Computed values

crystal, space group, case, method, remark, result
Sr3RhN3, No. 176, -, r2SCAN, -, density of states within about 0.4 eV of the Fermi level 0.566 states/eV per atom
FeCo2NiSe6, No. 146, "neutral Se_i, cell size N_atoms = 30", HSE06, -, density of states within about 0.4 eV of the Fermi level 0.293 states/eV per atom
Al4Ta2C5, No. 12, -, HSE12, -, density of states within about 0.4 eV of the Fermi level 0.088 states/eV per atom
Ca2AgCu4As3, No. 21, "Si_As (4-fold site), sublattice concentration 1/9", HSE06, -, density of states within about 0.4 eV of the Fermi level 0.210 states/eV per atom
HfPdTe4, No. 164, -, rVV10, doubtful, density of states within about 0.4 eV of the Fermi level 0.447 states/eV per atom
Ba2SrCr2O8, No. 160, -, PBEsol, -, density of states within about 0.4 eV of the Fermi level 0.391 states/eV per atom; spin polarisation near the Fermi level 97.89 %; largest spin moment on one atom 0.793 μB
Co4Pt4Ni, No. 139, -, PBEsol, -, density of states within about 0.4 eV of the Fermi level 1.077 states/eV per atom; spin polarisation near the Fermi level -41.59 %; largest spin moment on one atom 1.839 μB
La4Cu3Bi8, No. 115, "neutral V_Cu (site 2 of 3), cell size N_atoms = 30", N12, -, density of states within about 0.4 eV of the Fermi level 0.506 states/eV per atom
Cu2ZnGeS2Te2, Fmm2, -, r²SCAN-L, -, density of states within about 0.4 eV of the Fermi level 0.150 states/eV per atom
Ti2NbMo5, No. 139, -, PBEsol, -, density of states within about 0.4 eV of the Fermi level 0.968 states/eV per atom
Sr2Pt4NiGa3, No. 115, "neutral Ni_i, cell size N_atoms = 30", HSE06, -, density of states within about 0.4 eV of the Fermi level 0.365 states/eV per atom
MnAgZn, No. 129, "neutral V_Zn, cell size N_atoms = 24", vdW-DF2, -, density of states within about 0.4 eV of the Fermi level 0.735 states/eV per atom; spin polarisation near the Fermi level -14.86 %; net spin moment of the cell 23.13 μB; largest spin moment on one atom 2.964 μB
YRhAu2, No. 123, -, HISS, -, density of states within about 0.4 eV of the Fermi level 0.139 states/eV per atom
Pt2Se3Te, Pm, "Sb substituting for Te, 1 in 4", rVV10, -, density of states within about 0.4 eV of the Fermi level 0.315 states/eV per atom
Mg7Sb, No. 187, -, optB88-vdW, doubtful, density of states within about 0.4 eV of the Fermi level 0.399 states/eV per atom
Y3SeS2, No. 164, "neutral N_i, cell size N_atoms = 24", r²SCAN+SOC, -, density of states within about 0.4 eV of the Fermi level 0.382 states/eV per atom
dinickel germanide (Ni2Ge), No. 189, "Zn_Ge (site 1 of 2), sublattice concentration 1/9", r2SCAN, -, density of states within about 0.4 eV of the Fermi level 0.635 states/eV per atom
W3Mo5, No. 99, "Nb_Mo (site 2 of 4), sublattice concentration 1/20", PBEsol, -, density of states within about 0.4 eV of the Fermi level 0.580 states/eV per atom
Zr3Co2Au, No. 123, "neutral V_Zr (13-fold site), cell size N_atoms = 24", N12, -, density of states within about 0.4 eV of the Fermi level 1.003 states/eV per atom; spin polarisation near the Fermi level 0.97 %; net spin moment of the cell 3.218 μB; largest spin moment on one atom 0.747 μB
WFe4Zn, No. 216, "neutral V_Zn, cell size N_atoms = 24", OFR2, -, density of states within about 0.4 eV of the Fermi level 0.745 states/eV per atom; spin polarisation near the Fermi level 6.31 %; net spin moment of the cell 25.4 μB; largest spin moment on one atom 1.908 μB
Mo2Mn2CrFe, C2/m, -, HSE06, -, density of states within about 0.4 eV of the Fermi level 0.822 states/eV per atom
PdTe, R-3m, "neutral Te vacancy, 28-atom cell", r²SCAN+rVV10, -, density of states within about 0.4 eV of the Fermi level 0.503 states/eV per atom
ZrAu6Ag, No. 12, "neutral V_Zr, cell size N_atoms = 32", HSE06, -, density of states within about 0.4 eV of the Fermi level 0.330 states/eV per atom
YSc2N3, No. 164, "neutral V_N (next to 6 Sc), cell size N_atoms = 24", PBEsol, -, density of states within about 0.4 eV of the Fermi level 0.180 states/eV per atom
V6SnGe, Pm-3, "Sb substituting for Sn, 1 in 4", LDA, -, density of states within about 0.4 eV of the Fermi level 1.315 states/eV per atom
RhPt5Zn6, No. 10, "neutral V_Zn (next to 6 Pt, 2 Rh and 4 Zn), cell size N_atoms = 24", TM, -, density of states within about 0.4 eV of the Fermi level 0.344 states/eV per atom
La2RhSi3, P6/mmm, "neutral La-on-Rh antisite, 24-atom cell", rev-vdW-DF2, -, density of states within about 0.4 eV of the Fermi level 0.461 states/eV per atom
Ta2NbW5, No. 25, "neutral V_W (site 2 of 3), cell size N_atoms = 32", r2SCAN, -, density of states within about 0.4 eV of the Fermi level 0.788 states/eV per atom
Sc3CoIn, P63/mmc, -, r2SCAN, -, density of states within about 0.4 eV of the Fermi level 0.783 states/eV per atom
IrCoGe2, No. 225, -, r2SCAN, -, density of states within about 0.4 eV of the Fermi level 0.316 states/eV per atom; spin polarisation near the Fermi level 22.10 %; largest spin moment on one atom 1.530 μB
LaCo2, No. 227, "Al_Co, sublattice concentration 1/16", r2SCAN, doubtful, density of states within about 0.4 eV of the Fermi level 0.808 states/eV per atom; spin polarisation near the Fermi level -38.32 %; net spin moment of the cell 10.52 μB
Hf4GeC2Bi, P-6m2, -, HSE06, -, density of states within about 0.4 eV of the Fermi level 0.349 states/eV per atom